Simulation summary

Formula; Space group; System; Theory; Remark; Result
α-tin(II) selenide; -; hydrogen interstitial; HSE06; further charges may be stable; "transition level above valence band (+1/-1) 1.00 eV; transition level below conduction band (+1/-1) 0.04 eV"
orthorhombic Ca2Al2Sn2O9; Pbcn, No. 60; gallium atom occupying a tin lattice site; r2SCAN with HSE06 band edges; -; "transition level above valence band (0/-1) 1.69 eV; transition level below conduction band (0/-1) 3.15 eV"
hexagonal perovskite Ba5Ta4O15; -; titanium atom occupying a tantalum lattice site, 2d (1/3, 2/3, z) with z = 0.9; r2SCAN with HSE06 band edges; -; "transition level above valence band (-1/-2) 4.04 eV; transition level below conduction band (-1/-2) 0.49 eV"
BaMo3O10; P21/c; interstitial Mo; DD-RSH-CAM; -; "transition level above valence band (+6/+5) 1.76 eV; transition level below conduction band (+6/+5) 3.19 eV"
Cu2CdSiTe2S2; Fmm2; Cu vacancy; HSE06; -; "transition level above valence band (0/-1) 0.05 eV; transition level below conduction band (0/-1) 1.12 eV"
4H-carborundum; P63mc, No. 186; oxygen-beryllium pair (O_i–Be_Si); r²SCAN; Be_Si–O_i can rearrange into a lower defect; "transition level above valence band (0/-1) 0.85 eV; transition level above valence band (-1/-2) 1.48 eV"
rhombohedral CdAl4As4Se; R3m, No. 160; antisite selenium on the arsenic sublattice, Wyck. 3a, frac. coords. 0 0 0.05; r2SCAN with HSE06 band edges; -; "transition level above valence band (+1/0) 2.19 eV; transition level below conduction band (+1/0) 0.04 eV"
triclinic Tl2SiS3; P-1, No. 2; sulfur monovacancy, Wyckoff position 2i (0.13, 0.51, 0.23); DD-RSH-CAM; further charges may be stable; "transition level above valence band (+2/0) 1.05 eV; transition level below conduction band (+2/0) 1.87 eV; transition level above valence band (0/-2) 2.69 eV; transition level below conduction band (0/-2) 0.23 eV"
Y3TaO7; C2221; W on Ta's site; DD-RSH-CAM; -; "transition level above valence band (+1/0) 3.73 eV; transition level below conduction band (+1/0) 2.77 eV; transition level above valence band (-2/-3) 4.90 eV; transition level below conduction band (-2/-3) 1.60 eV"
monoclinic Sb2AsS2; C2/m, No. 12; nitrogen atom occupying a sulfur lattice site, Wyckoff position 4i (0.4, 0, 0.07); HSE06; -; "transition level above valence band (0/-1) 0.00 eV; transition level below conduction band (0/-1) 0.64 eV"
alpha-TiNI; Pmmn; interstitial H; HSE06; -; "transition level above valence band (+1/0) 0.55 eV; transition level below conduction band (+1/0) 0.00 eV"
tetragonal Sr2GaSbO6; I4/m, No. 87; gallium monovacancy; HSE06; -; "transition level above valence band (+3/+1) 0.72 eV; transition level below conduction band (+3/+1) 2.51 eV; transition level above valence band (+1/0) 1.11 eV; transition level below conduction band (+1/0) 2.12 eV"